First-principles data

GGA-PBEsol gives Al$_{2}$NiPt (P2$_{1}$) (ε$_{biax}$ = +0.8% in the (010) plane) a V/N of 13.4 Å^3/atom.
LDA predicts that ordered NaAgSe$_{0.5}$Te$_{0.5}$ (P4mm) has a V/N of 22.0 Å^3/atom.
GGA-PBEsol gives BaTe2 (I4/mcm) (-1% biaxial strain in the (001) plane) a V/N of 36.8 Å^3/atom.
rSCAN gives TiGeSi$_{2}$O$_{8}$ (P3m1) (pressurized to 5 GPa) a m$_{h}$* (harmonic average over directions) of 1.846 m_0.
B3LYP gives SrCeO3 (P3m1) (+2.4% biaxial strain in the (0001) plane, other dimensions held) a theoretical E$_{gap}$ of 3.50 eV.
PET-OMat-S+D3(BJ) (machine-learned potential) predicts that HfSe$_{2}$ (P4$_{2}$/mnm) has a lowest zone-center optical phonon frequency (negative if imaginary) of -28.79 1/cm.
GGA-PBEsol gives GeVCSn (Pmm2) a V/N of 18.6 Å^3/atom.
GGA-PBEsol gives ordered Hf$_{0.5}$Zr$_{0.5}$SnO$_{4}$ (P$\bar{4}$m2) a bulk modulus K of 174 GPa.